First-principles data

Compound & Space group & System & Method & Remark & Result \\
\hline
ordered Zr$_{0.5}$Ti$_{0.5}$Se$_{2}$ & #10 & under +2.4% of biaxial strain in the (100) plane & DFT-r2SCAN & - & density of states within about 0.4 eV of the Fermi energy 0.157 states/eV per atom \\
ordered Sn$_{0.25}$Ge$_{0.625}$Si$_{0.125}$ & #160 & neutral Ge antisite on the Sn site (next to 1 Ge and 3 Sn), 32-atom cell & DFT (LDA) & - & density of states within about 0.4 eV of the Fermi energy 0.127 states/eV per atom \\
Hf$_{2}$ZrCN & #160 & substitutional B on the C site, 25% B & optB88-vdW & - & density of states within about 0.4 eV of the Fermi energy 0.532 states/eV per atom \\
NbSSe & - & substitutional Bi on the Nb site in a sheet, 25% Bi & PW91 & - & density of states within about 0.4 eV of the Fermi energy 0.408 states/eV per atom \\
CaCu5-type LaCu5 & P6/mmm & Hf substituting for La, 25% Hf & DFT-PBEsol & - & density of states within about 0.4 eV of the Fermi energy 0.599 states/eV per atom \\
AgCu3As4S4 & Pm & - & DFT-PBE & - & density of states within about 0.4 eV of the Fermi energy 0.098 states/eV per atom \\
Hf$_{4}$Nb$_{2}$CN$_{5}$ & #156 & substitutional Sn on the Nb site (next to 3 C and 3 N), 16.7% Sn & DFT-PBEsol & - & density of states within about 0.4 eV of the Fermi energy 0.292 states/eV per atom \\
ordered Sn$_{0.25}$Si$_{0.75}$ & #5 & neutral missing Sn atom, 32-atom cell & DFT-r2SCAN & - & density of states within about 0.4 eV of the Fermi energy 0.162 states/eV per atom \\
LaIn$_{3}$ & #221 & - & SCAN & - & density of states within about 0.4 eV of the Fermi energy 0.444 states/eV per atom \\
ReRu$_{3}$ & #194 & neutral missing Re atom, 24-atom cell & DFT-PBE & - & density of states within about 0.4 eV of the Fermi energy 0.894 states/eV per atom \\
ScCd3 & P63/mmc & - & DFT-PBEsol & - & density of states within about 0.4 eV of the Fermi energy 0.571 states/eV per atom \\
PtPd$_{3}$Ge$_{2}$Si$_{2}$ & #6 & substitutional Sn on the Ge site (site 1 of 2), 25% Sn & DFT-r2SCAN & - & density of states within about 0.4 eV of the Fermi energy 0.261 states/eV per atom \\
MoNiSi & #216 & - & RPBE & - & density of states within about 0.4 eV of the Fermi energy 1.029 states/eV per atom; spin polarization ratio near the Fermi energy 16.96 %; largest atomic spin magnetic moment 0.990 μB \\
Ru$_{3}$Ga$_{4}$ & #12 & substitutional Ag on the Ru site (8-fold site), under -0.5% of biaxial strain in the (100) plane, 16.7% Ag & DFT-r2SCAN & - & density of states within about 0.4 eV of the Fermi energy 0.603 states/eV per atom \\
ordered Sn$_{0.5}$Si$_{2.5}$C & #111 & - & DFT-PBE & - & density of states within about 0.4 eV of the Fermi energy 0.365 states/eV per atom; maximum phonon frequency at Γ (simulation cell) 832.2 cm⁻¹ \\
Ta$_{2}$CuAl & #47 & neutral interstitial O atom, 32-atom cell & DFT-PBEsol & - & density of states within about 0.4 eV of the Fermi energy 0.509 states/eV per atom \\
YIn$_{3}$N$_{4}$ & #221 & neutral missing Y atom, 32-atom cell & LAK & - & density of states within about 0.4 eV of the Fermi energy 0.568 states/eV per atom \\
TiSn$_{2}$NbS$_{8}$ & #156 & substitutional Bi on the Sn site (site 2 of 2), 1 in 6 & DFT (LDA) & - & density of states within about 0.4 eV of the Fermi energy 0.312 states/eV per atom \\
Si$_{2}$CGe & #156 & substitutional B on the C site (site 2 of 2), 12.5% B & DFT-PBE & doubtful & density of states within about 0.4 eV of the Fermi energy 0.121 states/eV per atom \\
IrPt$_{2}$NiAl$_{4}$ & #25 & substitutional Cd on the Al site (next to 6 Al, 2 Ir and 6 Pt), 25% Cd & DFT-PBE & - & density of states within about 0.4 eV of the Fermi energy 0.351 states/eV per atom \\
Be$_{5}$Zr & #191 & - & DFT-PBE & - & density of states within about 0.4 eV of the Fermi energy 0.253 states/eV per atom \\
Na$_{2}$CdPb & #216 & - & SCAN & - & density of states within about 0.4 eV of the Fermi energy 0.142 states/eV per atom \\
ZrTiSi4 & Amm2 & neutral Zr interstitial, 30-atom cell & DFT-PBEsol & - & density of states within about 0.4 eV of the Fermi energy 0.416 states/eV per atom \\
SbNbTe$_{4}$ & #10 & substitutional Mo on the Nb site, 1 in 4 & DFT-PBE & - & density of states within about 0.4 eV of the Fermi energy 0.518 states/eV per atom \\